Q: What does PBEsol give for calcite-type ZnCO3 (+2.25% biaxial strain in the (0001) plane, other dimensions held)?
A: The directional harmonic mean hole mass ⟨1/mh*⟩⁻¹ is 1.701 mₑ, the strain energy per atom is 9.650 meV/atom and the mean in-plane stress σ∥ (positive = tensile) is 7.513 GPa.

Q: What does PBEsol give for an atomically thin sheet of Ni2PClBr2 (-3% uniaxial strain in its plane, at right angles to a shortest lattice vector) (remark: doubtful)?
A: The strain energy per atom is 5.682 meV/atom.

Task: estimate the PBEsol result for trigonal Al2CS (P3m1) (-1.6% biaxial strain in the (11-20) plane) (remark: doubtful: the k-points may have missed a band edge, or a crossing of bands).
Answer: theoretical band gap 1.44 eV

Q: What does PBE give for orthorhombic Sb2TiAlO6 (Pmm2)?
A: The atomic volume is 12.8 A^3/atom.